Computed values

We ran r²SCAN on the (100) surface of Sr2CoOsO6 (I4/m) (8.2 Å film) and found that its average distance from each atom to its closest neighbor is 2.012 Å, its separation of the film's two opposite outermost atomic planes is 7.640 Å and its minimum atomic pair distance r$_{min}$ is 1.732 Å. We ran r²SCAN on a Cr$_{Mo}$ center in Cr3Si-type AlMo$_3$ (1/24 substitution) and found that its electronic density of states near the Fermi level (within about 0.4 eV) is 0.440 states/eV per atom. When the (110) face of Zn$_2$RhTi$_3$ (P4mm, #99) (film thickness 4.4 Å) is calculated with HSE06 (remark: doubtful: it includes the strain energy of another functional's geometry), the surface formation energy is 1.8 J m⁻². When Ti2Pt2AlSb (I-42d) is calculated with MS0, the volume is 19 Å³ per atom. We ran r2SCAN+SOC on the (100) face of Pd$_3$Pt (I4/mmm, #139) (film thickness 5.8 Å) and found that its vacuum work function is 5.2 eV. We ran LDA on PbIn$_3$Pd$_2$ (Fmm2, #42) and found that its volume is 20 Å³ per atom. We ran WC on the (110) surface of RuO2 (P42/mnm) (15.8 Å film) (remark: doubtful: it includes the strain energy of another functional's geometry) and found that its surface formation energy is 1.3 J m⁻². When the (100) face of SnAg$_2$BeS$_4$ (I$\bar{4}$, #82) (film thickness 5.6 Å) is calculated with r²SCAN, the surface formation energy is 0.6 J m⁻². When Bi$_2$MnMgS$_4$Br$_2$ (C2/m, #12) is calculated with PBEsol+DMFT (remark: not the ground state), the long-time d-shell moment in the paramagnet (maximum over sites) is 4.806 Bohr magnetons and the largest instantaneous d-electron local moment is 4.826 Bohr magnetons. We ran HSE12s on the (11$\bar{2}$0) face of Al$_2$CuNi$_3$Hf$_2$ (P3m1, #156) (film thickness 6.1 Å) and found that its electronic density of states near the Fermi level (within about 0.2 eV) is 0.649 states/eV per atom. We ran HSE06 on the (11$\bar{2}$0) face of GaRbSbH (P3m1, #156) (film thickness 4.4 Å) and found that its separation of the film's two opposite outermost atomic planes is 4.321 Å and its minimum atomic pair distance r$_{min}$ is 1.606 Å. When the (11$\bar{2}$0) face of Cu$_2$ScCaGe$_2$ (P$\bar{3}$m1, #164) (film thickness 8.4 Å) is calculated with r2SCAN+SOC (remark: doubtful: it includes the strain energy of another functional's geometry), the surface formation energy is 1.3 J m⁻². We ran SCAN+rVV10 on the (001) face of CuNiTe (P4/nmm, #129) (film thickness 5.8 Å) and found that its vacuum work function is 4.5 eV. We ran PBEsol+U+D3(BJ)-ATM on a neutral H$_{i}$ center in UBaSi$_2$O$_8$ (Cmcm, #63) (24 atoms per supercell) and found that its net spin magnetic moment per cell is 1 Bohr magnetons. When Sc4Cu3AgO8 (R-3m) is calculated with MACE-MPA-0 (machine-learned potential), the volume is 13 Å³ per atom. When Ga$_2$NiPd$_3$La$_2$ (P3m1, #156) is calculated with vdW-DF2, the electronic density of states near the Fermi level (within about 0.4 eV) is 0.614 states/eV per atom. We ran GGA-PBEsol on ordered Mg$_{0.75}$Zn$_{0.25}$O (Cm, #8) and found that its calculated bandgap energy is 2.5 eV. When a Ni$_{Al}$ center in A15 AlNb$_3$ (Pm$\bar{3}$n, #223) (1/8 substitution) is calculated with OFR2 (remark: doubtful: it includes the strain energy of another functional's geometry), the substitutional energy is 0.5 eV. When In6GaSb7 (C2/m) is calculated with r²SCAN, the length of lattice vector a is 13.99 Å, the unit-cell parameter b is 4.278 Å and the length of lattice vector c is 12.94 Å. We ran HSE06 on an Ag$_{Ta}$ center in GaTa$_2$C MAX phase (P6$_3$/mmc, #194) (1/16 substitution) and found that its substitutional energy is 3.4 eV. We ran r²SCAN on Sn substituting for Ga (site 6 of 6) in Ga6AlP4As3 (Imm2) (1 in 12) (remark: doubtful) and found that its length of lattice vector c is 39.06 Å. We ran GGA-PBEsol on a thin (100)-oriented layer of Pt$_7$Mg$_3$ (approximately 14 Å thick, {110} in cubic notation, with zinc replacing the outermost magnesium) and found that its average distance from each atom to its closest neighbor is 2.665 Å, its vertical distance between the top and bottom atoms is 12.19 Å and its minimum distance d$_{min}$ from a substitution site to any atom in the rest of the slab is 2.635 Å. When Bi substituting for Ta (site 1 of 2) in SrTa4O11 (P6322) (1 in 8) is calculated with HSE06, the calculated largest spacing between adjacent energy levels near the Fermi level is 3.758 eV and the calculated HOMO-LUMO energy gap ΔE$_{HL}$ is 3.758 eV. We ran MS0 on a sheet of SrO4Cl2 and found that its ionisation energy is 5.2 eV.